Relaxed structures from a DFT study of Si on Hf's site near the interface of monoclinic HfO2(001) on amorphous SiO2

They can include metastable forms and reference structures, such as a clean host or a free molecule. Learned potentials proposed many of the starting structures, and made any amorphous part.

A periodic cell (Hf49O178Si40, charge +2), relaxed in r2SCAN:
267
Lattice="11.4649 0 0 0.1224 11.5557 0 0 0 26.6217" pbc="T T T"
O 10.497 1.848 0.101
O 0.548 4.091 0.051
O 2.905 8.66 0.06
O 7.957 8.857 0.103
O 3.454 11.336 0.085
O 1.213 6.745 0.238
O 6.141 4.171 0.311
O 2.794 2.309 0.521
O 9.662 5.304 0.545
O 0.609 9.318 0.498
O 7.461 0.27 0.615
Hf 5.691 11.414 0.638
O 5.503 7.014 0.721
Hf 3.59 6.796 0.904
Hf 10.015 9.029 0.96
Hf 0.789 2.249 1.211
Hf 7.761 4.508 1.227
Hf 9.132 0.803 1.386
Hf 4.715 3.207 1.378
Hf 2.413 10.108 1.518
Hf 0.148 5.59 1.579
Hf 6.844 8.01 1.653
O 1.197 0.329 1.784
O 8.309 2.706 1.813
O 3.613 4.932 1.771
O 5.849 9.739 1.867
O 10.661 7.374 2.022
O 5.472 1.472 2.375
O 10.137 10.711 2.406
O 7.762 6.182 2.461
O 3.283 8.365 2.531
O 0.921 3.781 2.55
O 10.82 1.764 2.748
O 8.626 8.686 2.717
O 6.306 4.044 2.831
O 3.848 10.986 2.78
O 1.649 6.264 2.886
O 10.329 5.122 3.241
O 8.143 0.576 3.279
O 3.542 2.87 3.252
O 1.239 9.743 3.257
O 5.892 7.594 3.478
Hf 0.22 0.012 3.641
Hf 7.141 2.305 3.671
Hf 2.629 4.634 3.715
Hf 9.505 6.979 3.692
Hf 4.842 9.364 3.703
Hf 3.978 1.068 4.017
Hf 10.862 3.362 4.142
Hf 6.329 5.709 4.149
Hf 1.761 7.953 4.095
Hf 8.676 10.32 4.074
O 1.941 0.799 4.44
O 6.656 10.061 4.443
O 8.849 3.059 4.526
O 4.331 5.42 4.495
O 11.23 7.537 4.602
O 5.854 1.339 5.045
O 1.301 3.637 5.119
O 8.233 5.937 5.122
O 3.627 8.26 5.095
O 10.551 10.56 5.056
O 4.372 10.726 5.335
O 11.148 1.486 5.352
O 6.577 3.808 5.412
O 8.958 8.403 5.369
O 2.079 6.077 5.508
O 1.367 8.995 5.899
O 8.282 11.344 5.913
O 3.594 2.056 5.954
O 10.502 4.407 5.989
O 5.988 6.607 6.047
Hf 1.595 1.744 6.287
Hf 8.468 4.079 6.341
Hf 10.863 8.64 6.323
Hf 6.288 11.007 6.262
Hf 3.975 6.426 6.367
Hf 9.893 0.447 6.69
Hf 5.298 2.805 6.734
Hf 3.138 9.652 6.673
Hf 0.74 5.083 6.781
Hf 7.732 7.363 6.766
O 6.767 9.161 7.082
O 2.104 11.4 7.053
O 8.974 2.268 7.151
O 4.274 4.601 7.216
O 11.342 6.891 7.295
O 4.147 8.077 7.608
O 6.203 1.104 7.654
O 1.661 3.44 7.744
O 10.868 10.306 7.661
O 8.624 5.685 7.789
O 4.797 10.575 7.904
O 0.125 1.303 7.96
O 7.009 3.673 8.005
O 9.361 8.215 8.027
O 2.435 6.234 8.243
O 8.825 0.106 8.517
O 1.871 9.09 8.472
O 4.297 2.464 8.626
O 11.2 4.754 8.719
O 6.673 7.033 8.687
Hf 5.678 8.82 8.835
Hf 1.051 11.085 8.846
Hf 7.89 1.889 8.893
Hf 3.299 4.208 9.039
Hf 10.183 6.513 9.061
Si 2.011 7.579 9.109
Hf 4.687 0.594 9.261
Hf 9.384 9.858 9.325
Hf 0.141 2.873 9.385
Hf 7.059 5.208 9.465
O 2.688 0.238 9.575
O 7.409 9.566 9.679
O 9.62 2.433 9.881
O 5.088 4.805 9.925
O 0.634 7.285 9.946
O 6.563 0.816 10.25
O 2.02 2.969 10.317
O 4.568 7.504 10.349
O 3.215 8.075 10.289
O 11.291 10.033 10.264
O 8.938 5.341 10.409
O 0.421 0.909 10.515
O 7.304 3.253 10.549
O 5.132 10.12 10.494
O 9.646 7.851 10.71
O 2.811 5.326 10.774
O 8.969 10.96 11.112
O 4.29 1.4 11.182
O 11.256 3.714 11.334
Hf 2.278 1.033 11.493
Hf 7.061 10.457 11.539
Hf 9.193 3.613 11.604
O 6.663 6.047 11.559
Hf 4.646 5.741 11.747
Hf 6.111 2.155 11.801
Hf 11.393 8.348 11.792
Hf 10.593 0.026 11.869
O 2.61 10.658 11.93
Hf 3.974 9.357 11.951
Hf 1.607 4.32 12.059
O 7.444 8.744 12.329
Hf 8.314 7.004 12.386
O 1.713 7.769 12.543
O 4.906 3.757 12.573
O 9.615 1.635 12.844
O 10.872 9.904 12.798
O 7.182 0.64 12.877
O 2.519 2.686 12.926
O 4.199 7.593 13.016
O 5.351 10.498 13.049
O 0.734 0.656 13.147
O 7.583 3.051 13.051
O 9.395 4.957 13.073
O 10.413 7.184 13.186
O 3.075 5.476 13.254
O 0.568 5.207 13.453
Si 3.963 2.925 13.642
Si 2.724 7.036 13.579
O 4.784 1.494 13.701
Si 8.211 1.682 13.677
Si 10.584 5.69 13.912
O 8.046 6.918 14.346
O 1.577 9.921 14.337
Si 5.172 11.511 14.32
Si 0.831 11.37 14.537
O 3.798 3.496 15.087
O 2.34 7.491 15.086
O 3.91 10.954 15.102
O 10.792 11.114 15.126
O 8.158 1.654 15.289
O 6.188 0.117 15.421
O 10.491 5.384 15.492
O 8.95 9.143 15.464
Si 1.581 8.852 15.569
O 1.578 0.523 15.728
Si 8.236 7.691 15.746
O 11.485 8.659 15.915
Si 10.319 9.805 15.998
Si 6.861 1.329 16.27
O 5.919 2.657 16.382
O 6.789 7.876 16.404
Si 2.896 11.152 16.353
Si 4.569 3.571 16.51
O 4.795 5.147 16.744
O 2.364 9.66 16.754
O 9.09 6.918 16.909
Si 10.309 5.869 17.044
O 0.207 6.585 17.533
O 10.152 10.29 17.507
O 3.491 0.361 17.561
O 3.515 3.004 17.574
O 4.595 7.706 17.633
O 7.181 0.779 17.743
Si 6.101 8.318 17.785
Si 4.232 6.143 17.91
O 6.321 9.905 17.877
O 2.655 5.985 18.103
O 10.045 4.708 18.181
Si 3.097 1.698 18.415
O 1.519 1.647 18.702
Si 1.24 6.374 18.758
Si 7.019 11.068 18.761
Si 10.046 10.567 19.086
O 5.021 5.647 19.228
O 6.688 7.686 19.169
O 10.737 0.357 19.429
O 8.455 10.683 19.416
O 1.368 7.725 19.615
O 3.994 1.74 19.734
Si 10.734 4.385 19.658
O 0.681 5.181 19.691
Si 0.379 1.451 19.846
O 11.028 2.83 19.937
O 10.757 9.362 19.905
O 5.921 11.355 19.904
Si 6.177 6.422 20.043
O 7.417 5.446 20.319
Si 0.743 8.914 20.488
O 1.819 10.138 20.46
Si 4.82 0.778 20.73
O 9.828 4.863 20.913
O 1.16 1.005 21.218
O 5.862 1.689 21.548
O 5.492 6.817 21.467
O 3.664 0.004 21.595
Si 8.364 5.001 21.552
Si 2.183 11.245 21.604
O 5.259 4.185 21.975
O 0.557 8.468 22.04
O 7.787 3.578 22.142
Si 6.284 2.994 22.376
Si 5.058 5.691 22.547
O 8.326 6.166 22.707
O 1.7 10.605 23.038
O 3.56 5.811 23.078
Si 0.745 9.313 23.403
O 6.094 2.497 23.92
O 6.011 5.827 23.852
Si 7.41 6.587 23.992
O 10.775 9.781 23.967
O 10.153 0.692 24.322
O 7.145 8.156 24.253
O 11.237 2.992 24.412
O 1.719 4.679 24.355
Si 3.232 5.174 24.535
O 8.287 10.426 24.496
O 3.547 1.443 24.584
O 1.336 8.372 24.584
O 10.722 5.51 24.764
Si 9.82 10.763 24.796
Si 4.828 2.443 24.896
O 4.15 3.897 24.95
Si 0.343 4.362 25.056
Si 11.099 1.617 25.197
O 8.146 6.014 25.334
Si 7.289 9.411 25.276
O 1.137 1.093 25.684
O 3.462 6.236 25.679
O 5.952 10.193 25.703
Si 9.693 6.209 25.784
Si 2.773 1.111 25.969
O 10.153 7.717 26.025
Si 1.403 8.215 26.18
O 5.224 1.835 26.374
O 9.983 10.775 26.423

A periodic cell (Hf49O178Si40, charge +3, net moment 1 μB), relaxed in r2SCAN:
267
Lattice="11.4649 0 0 0.1224 11.5557 0 0 0 26.6217" pbc="T T T"
O 10.513 1.851 0.11
O 0.544 4.096 0.051
O 2.869 8.673 0.06
O 7.96 8.851 0.128
O 3.439 11.342 0.06
O 1.189 6.761 0.238
O 6.178 4.19 0.311
O 2.784 2.305 0.508
O 9.652 5.3 0.528
O 0.568 9.345 0.462
O 7.38 0.362 0.634
O 5.469 7.057 0.699
Hf 5.491 11.417 0.793
Hf 3.561 6.801 0.901
Hf 10.003 8.998 0.981
Hf 0.808 2.256 1.206
Hf 7.794 4.48 1.242
Hf 9.222 0.786 1.426
Hf 4.738 3.233 1.366
Hf 2.367 10.098 1.516
Hf 0.145 5.583 1.578
Hf 6.845 7.965 1.662
O 1.19 0.329 1.782
O 8.294 2.636 1.784
O 3.627 4.93 1.759
O 5.914 9.728 1.907
O 10.656 7.361 2.026
O 5.501 1.446 2.343
O 10.156 10.685 2.42
O 7.757 6.156 2.464
O 3.278 8.38 2.527
O 0.922 3.76 2.556
O 10.791 1.737 2.736
O 8.63 8.66 2.738
O 3.922 11.005 2.668
O 6.322 4.004 2.834
O 1.665 6.248 2.868
O 8.123 0.528 3.249
O 3.577 2.859 3.234
O 10.321 5.1 3.227
O 1.24 9.737 3.241
O 5.872 7.561 3.467
Hf 0.226 0.001 3.663
Hf 7.153 2.276 3.693
Hf 2.642 4.621 3.717
Hf 9.509 6.962 3.72
Hf 4.851 9.339 3.703
Hf 3.981 1.06 4.025
Hf 1.766 7.936 4.096
Hf 8.669 10.29 4.101
Hf 10.871 3.352 4.152
Hf 6.336 5.684 4.165
O 1.959 0.78 4.424
O 8.858 3.03 4.519
O 4.341 5.389 4.501
O 6.66 9.987 4.497
O 11.236 7.521 4.598
O 5.854 1.32 5.031
O 1.317 3.626 5.109
O 8.241 5.921 5.128
O 3.629 8.244 5.092
O 10.545 10.559 5.057
O 11.163 1.47 5.343
O 4.366 10.717 5.301
O 6.593 3.792 5.419
O 8.975 8.393 5.395
O 2.088 6.071 5.494
O 1.362 9.017 5.844
O 3.601 2.048 5.94
O 8.271 11.351 5.904
O 10.514 4.387 5.977
O 5.994 6.622 6.033
Hf 1.603 1.74 6.297
Hf 10.881 8.628 6.342
Hf 6.281 10.969 6.295
Hf 8.478 4.07 6.355
Hf 3.978 6.416 6.376
Hf 9.889 0.432 6.694
Hf 5.297 2.796 6.75
Hf 3.131 9.639 6.673
Hf 0.757 5.072 6.784
Hf 7.729 7.359 6.806
O 2.112 11.399 7.038
O 8.988 2.255 7.159
O 4.289 4.599 7.216
O 6.811 9.176 7.19
O 11.336 6.866 7.273
O 4.166 8.063 7.603
O 6.2 1.085 7.655
O 1.676 3.423 7.733
O 10.852 10.305 7.657
O 8.64 5.663 7.792
O 4.776 10.549 7.895
O 0.126 1.291 7.954
O 7.02 3.654 8.009
O 9.381 8.197 8.063
O 2.43 6.245 8.249
O 1.794 9.072 8.359
O 8.785 0.063 8.513
O 4.308 2.469 8.623
O 11.21 4.733 8.704
O 6.679 6.996 8.659
Hf 1.054 11.074 8.836
Hf 7.9 1.873 8.898
Hf 5.617 8.76 8.916
Hf 3.318 4.227 9.054
Hf 10.22 6.5 9.066
Si 2.019 7.616 9.135
Hf 4.681 0.576 9.261
Hf 0.168 2.861 9.39
Hf 9.386 9.843 9.357
Hf 7.072 5.189 9.474
O 2.687 0.221 9.566
O 7.424 9.43 9.82
O 9.638 2.408 9.889
O 5.111 4.821 9.931
O 0.61 7.276 9.928
O 3.104 8.23 10.218
O 6.581 0.799 10.258
O 2.038 2.995 10.304
O 11.287 10.023 10.256
O 8.978 5.345 10.435
O 0.436 0.896 10.515
O 7.336 3.233 10.54
O 5.144 10.208 10.473
O 5.053 7.581 10.666
O 9.669 7.826 10.748
O 2.861 5.351 10.783
O 8.957 10.976 11.119
O 4.306 1.424 11.158
O 11.276 3.716 11.331
Hf 2.302 0.996 11.507
Hf 7.003 10.557 11.53
Hf 9.226 3.578 11.609
O 6.76 5.907 11.605
Hf 6.108 2.199 11.805
Hf 4.687 5.8 11.764
Hf 11.445 8.344 11.804
Hf 3.946 9.218 11.847
Hf 10.594 0.03 11.872
O 2.701 10.673 11.975
Hf 1.655 4.317 12.051
O 7.479 8.678 12.183
Hf 8.443 6.859 12.298
O 1.771 7.78 12.548
O 4.914 3.746 12.6
O 9.619 1.65 12.849
O 10.867 9.895 12.783
O 7.183 0.678 12.872
O 2.527 2.671 12.909
O 5.427 10.437 13.036
O 0.74 0.647 13.128
O 7.604 3.079 13.051
O 9.41 4.98 13.082
O 4.224 7.618 13.134
O 10.495 7.152 13.195
O 3.094 5.491 13.255
O 0.602 5.13 13.479
Si 3.963 2.889 13.646
Si 2.745 7.042 13.628
O 4.761 1.444 13.685
Si 8.213 1.708 13.689
Si 10.645 5.662 13.93
O 8.014 7.096 14.229
O 1.554 9.911 14.338
Si 5.182 11.454 14.298
Si 0.849 11.379 14.53
O 3.767 3.457 15.088
O 2.269 7.472 15.116
O 3.936 10.883 15.1
O 10.801 11.164 15.11
O 8.145 1.671 15.296
O 6.195 0.112 15.4
O 10.508 5.375 15.503
O 8.925 9.236 15.457
Si 1.545 8.858 15.584
O 1.624 0.529 15.695
Si 8.217 7.781 15.695
O 11.444 8.706 15.935
Si 10.306 9.876 16
Si 6.837 1.327 16.265
Si 2.919 11.136 16.339
O 5.892 2.653 16.375
O 6.771 7.917 16.359
Si 4.537 3.559 16.509
O 4.75 5.14 16.727
O 9.07 6.946 16.808
O 2.344 9.665 16.759
Si 10.29 5.906 17.037
O 3.499 0.36 17.548
O 0.166 6.644 17.548
O 10.129 10.383 17.499
O 3.486 3.002 17.581
O 4.579 7.703 17.596
O 7.149 0.78 17.742
Si 6.078 8.323 17.756
Si 4.198 6.147 17.89
O 6.29 9.909 17.876
O 2.619 6.019 18.091
O 10.006 4.764 18.184
Si 3.078 1.685 18.41
O 1.5 1.613 18.699
Si 1.214 6.415 18.762
Si 6.986 11.072 18.762
O 6.672 7.672 19.129
Si 10.015 10.605 19.087
O 4.986 5.653 19.21
O 8.423 10.688 19.418
O 10.694 0.388 19.478
O 1.354 7.752 19.639
O 3.971 1.738 19.735
Si 10.71 4.42 19.652
O 0.652 5.219 19.689
Si 0.358 1.474 19.851
O 11.023 2.866 19.91
O 10.732 9.379 19.871
O 5.894 11.356 19.911
Si 6.148 6.424 20.018
O 7.387 5.45 20.31
Si 0.708 8.949 20.486
O 1.783 10.172 20.474
Si 4.799 0.787 20.736
O 9.805 4.885 20.916
O 1.139 1.044 21.232
O 5.466 6.821 21.448
Si 8.337 5.028 21.546
O 3.641 0.024 21.612
O 5.846 1.697 21.555
Si 2.157 11.28 21.611
O 5.237 4.188 21.979
O 0.483 8.527 22.045
O 7.77 3.606 22.152
Si 6.273 3.005 22.375
Si 5.038 5.7 22.532
O 8.289 6.211 22.693
O 3.544 5.81 23.081
O 1.67 10.64 23.052
Si 0.723 9.346 23.412
O 5.985 5.846 23.845
O 6.096 2.511 23.927
Si 7.377 6.614 23.986
O 10.781 9.809 24.064
O 10.109 0.715 24.35
O 7.068 8.176 24.299
O 11.214 3.008 24.413
O 1.726 4.654 24.361
Si 3.232 5.173 24.538
O 8.262 10.418 24.503
O 3.553 1.458 24.57
O 1.329 8.373 24.564
O 10.731 5.527 24.76
Si 9.779 10.79 24.821
Si 4.835 2.452 24.903
O 4.157 3.909 24.99
Si 0.341 4.371 25.052
Si 11.091 1.633 25.192
O 8.141 6.043 25.314
Si 7.278 9.418 25.317
O 1.128 1.09 25.655
O 3.433 6.246 25.68
Si 9.684 6.215 25.768
O 6.008 10.283 25.828
Si 2.76 1.126 25.937
O 10.148 7.72 26.031
Si 1.372 8.222 26.158
O 5.208 1.843 26.392
O 9.854 10.829 26.476

A periodic cell (Hf49O178Si40, charge +4), relaxed in r2SCAN:
267
Lattice="11.4649 0 0 0.1224 11.5557 0 0 0 26.6217" pbc="T T T"
O 10.522 1.827 0.101
O 0.553 4.097 0.052
O 2.894 8.664 0.081
O 7.958 8.836 0.105
O 3.487 11.345 0.083
O 1.186 6.763 0.2
O 6.156 4.149 0.282
O 2.81 2.304 0.534
O 9.662 5.289 0.541
O 0.59 9.329 0.472
O 7.459 0.282 0.619
Hf 5.659 11.407 0.704
O 5.429 6.978 0.769
Hf 3.509 6.796 1.032
Hf 10.003 9.009 0.983
Hf 0.802 2.242 1.217
Hf 7.778 4.491 1.228
Hf 9.167 0.789 1.399
Hf 4.714 3.196 1.415
Hf 2.416 10.118 1.534
Hf 0.135 5.569 1.592
Hf 6.833 7.97 1.652
O 1.207 0.326 1.783
O 8.305 2.678 1.78
O 3.622 4.899 1.779
O 5.87 9.714 1.868
O 10.671 7.363 2.018
O 5.482 1.442 2.372
O 7.761 6.158 2.45
O 10.144 10.687 2.402
O 3.293 8.37 2.541
O 0.926 3.774 2.556
O 10.817 1.748 2.739
O 8.616 8.662 2.712
O 6.311 4.017 2.815
O 1.711 6.272 2.819
O 3.881 10.978 2.756
O 10.339 5.112 3.231
O 1.246 9.736 3.248
O 8.155 0.565 3.273
O 3.565 2.859 3.267
O 5.901 7.58 3.476
Hf 0.225 0.005 3.66
Hf 7.145 2.286 3.693
Hf 2.629 4.619 3.735
Hf 9.506 6.97 3.709
Hf 4.859 9.354 3.722
Hf 3.98 1.05 4.043
Hf 1.763 7.944 4.112
Hf 8.678 10.306 4.087
Hf 10.869 3.346 4.158
Hf 6.333 5.684 4.161
O 1.948 0.781 4.438
O 6.663 10.049 4.445
O 8.854 3.053 4.508
O 4.335 5.41 4.485
O 11.238 7.521 4.593
O 5.861 1.329 5.044
O 1.311 3.624 5.118
O 8.24 5.929 5.113
O 3.634 8.254 5.094
O 10.557 10.554 5.053
O 11.156 1.478 5.346
O 4.378 10.719 5.332
O 6.585 3.797 5.403
O 8.968 8.394 5.363
O 2.08 6.069 5.48
O 1.37 8.987 5.892
O 8.287 11.334 5.909
O 3.599 2.036 5.958
O 10.507 4.395 5.982
O 5.991 6.591 6.041
Hf 1.6 1.733 6.307
Hf 10.866 8.631 6.336
Hf 6.293 10.997 6.281
Hf 8.472 4.072 6.352
Hf 3.978 6.418 6.374
Hf 9.898 0.44 6.702
Hf 5.301 2.8 6.748
Hf 3.142 9.644 6.686
Hf 0.744 5.075 6.789
Hf 7.733 7.356 6.776
O 8.976 2.26 7.143
O 6.772 9.153 7.081
O 2.106 11.389 7.051
O 4.272 4.591 7.207
O 11.346 6.882 7.286
O 4.155 8.066 7.603
O 6.206 1.093 7.653
O 1.664 3.426 7.739
O 10.871 10.294 7.66
O 8.629 5.673 7.779
O 4.799 10.564 7.904
O 0.126 1.292 7.958
O 7.01 3.663 7.999
O 9.365 8.204 8.024
O 2.433 6.228 8.231
O 8.828 0.098 8.516
O 1.874 9.08 8.466
O 4.303 2.459 8.626
O 11.206 4.748 8.71
O 6.681 7.028 8.678
Hf 5.679 8.812 8.847
Hf 7.892 1.883 8.901
Hf 1.054 11.076 8.858
Hf 3.302 4.202 9.047
Hf 10.188 6.506 9.068
Si 2.014 7.569 9.112
Hf 4.688 0.587 9.269
Hf 9.385 9.847 9.334
Hf 0.142 2.867 9.392
Hf 7.059 5.202 9.471
O 2.689 0.239 9.569
O 7.409 9.562 9.679
O 9.622 2.428 9.879
O 5.089 4.801 9.918
O 0.633 7.278 9.943
O 6.568 0.815 10.251
O 2.024 2.968 10.317
O 4.573 7.496 10.34
O 3.222 8.073 10.282
O 11.295 10.027 10.267
O 8.945 5.34 10.401
O 0.422 0.907 10.514
O 7.309 3.252 10.547
O 5.133 10.118 10.496
O 9.647 7.852 10.708
O 2.811 5.327 10.77
O 8.974 10.953 11.114
O 4.293 1.394 11.183
O 11.257 3.712 11.333
Hf 2.281 1.036 11.498
O 6.667 6.046 11.544
Hf 7.06 10.463 11.545
Hf 9.194 3.612 11.608
Hf 4.644 5.743 11.746
Hf 6.113 2.158 11.806
Hf 11.396 8.35 11.797
Hf 10.594 0.037 11.873
O 2.603 10.658 11.919
Hf 3.972 9.362 11.957
Hf 1.609 4.321 12.062
O 7.443 8.744 12.323
Hf 8.313 7.003 12.377
O 1.716 7.774 12.54
O 4.909 3.763 12.565
O 9.618 1.642 12.841
O 10.875 9.91 12.803
O 7.188 0.642 12.877
O 2.526 2.69 12.929
O 7.587 3.054 13.049
O 4.2 7.591 13.009
O 0.74 0.664 13.144
O 9.384 4.976 13.066
O 5.349 10.506 13.051
O 3.071 5.477 13.25
O 10.402 7.198 13.194
O 0.561 5.218 13.444
Si 3.97 2.936 13.644
Si 2.724 7.038 13.577
O 4.798 1.508 13.703
Si 8.214 1.686 13.679
Si 10.58 5.699 13.908
O 8.013 6.936 14.345
O 1.581 9.93 14.333
Si 5.176 11.522 14.323
Si 0.838 11.383 14.537
O 3.816 3.522 15.085
O 2.341 7.497 15.083
O 3.907 10.978 15.103
O 10.792 11.125 15.113
O 8.163 1.659 15.29
O 6.193 0.119 15.425
O 8.958 9.148 15.448
O 10.478 5.39 15.486
Si 1.588 8.859 15.567
O 1.572 0.528 15.737
Si 8.224 7.712 15.741
O 11.49 8.674 15.915
Si 10.324 9.816 15.984
Si 6.866 1.336 16.269
O 5.921 2.659 16.388
O 6.788 7.956 16.408
Si 2.897 11.162 16.358
Si 4.577 3.576 16.513
O 4.815 5.148 16.773
O 2.372 9.665 16.752
O 9.061 6.917 16.898
Si 10.287 5.87 17.036
O 0.179 6.597 17.529
O 10.137 10.308 17.49
O 3.483 0.367 17.574
O 3.508 3.012 17.565
O 4.58 7.711 17.613
O 7.189 0.785 17.743
Si 6.069 8.347 17.791
Si 4.214 6.152 17.91
O 6.255 9.939 17.91
O 2.634 5.99 18.076
O 10.023 4.713 18.173
Si 3.086 1.713 18.411
O 1.507 1.665 18.7
Si 1.223 6.373 18.742
Si 7.01 11.092 18.767
Si 10.031 10.574 19.071
O 6.658 7.713 19.172
O 4.972 5.689 19.26
O 10.723 0.363 19.42
O 8.442 10.673 19.409
Si 10.714 4.393 19.646
O 1.358 7.724 19.602
O 3.976 1.763 19.739
O 0.665 5.182 19.678
Si 0.36 1.467 19.831
O 11.001 2.838 19.932
O 10.751 9.371 19.886
O 5.938 11.406 19.93
Si 6.147 6.458 20.054
O 7.388 5.481 20.323
O 1.807 10.142 20.448
Si 0.733 8.915 20.469
Si 4.798 0.806 20.737
O 9.809 4.882 20.9
O 1.131 1.007 21.207
Si 8.348 5.022 21.536
O 5.477 6.851 21.491
O 3.642 0.013 21.587
O 5.807 1.715 21.597
Si 2.163 11.253 21.587
O 5.226 4.218 22.003
O 0.541 8.473 22.024
O 7.765 3.601 22.123
Si 6.266 3.031 22.383
Si 5.044 5.728 22.568
O 8.315 6.173 22.713
O 1.677 10.62 23.026
O 3.556 5.87 23.136
Si 0.742 9.317 23.381
O 6.116 2.566 23.946
O 5.997 5.846 23.878
Si 7.404 6.592 23.994
O 10.774 9.754 23.986
O 10.175 0.675 24.322
O 7.134 8.163 24.261
O 11.242 2.984 24.414
O 1.706 4.684 24.352
O 8.285 10.424 24.493
O 3.592 1.474 24.607
Si 3.207 5.186 24.558
O 1.36 8.386 24.56
O 10.711 5.502 24.76
Si 9.821 10.754 24.784
Si 4.859 2.487 24.92
O 4.141 3.93 24.995
Si 0.331 4.356 25.056
Si 11.12 1.605 25.193
O 8.134 6.022 25.345
Si 7.295 9.41 25.282
O 1.163 1.09 25.673
O 5.979 10.219 25.736
O 3.362 6.224 25.76
Si 9.684 6.197 25.781
Si 2.791 1.119 25.972
O 10.146 7.707 26.026
Si 1.407 8.242 26.151
O 5.258 1.865 26.397
O 9.945 10.768 26.427
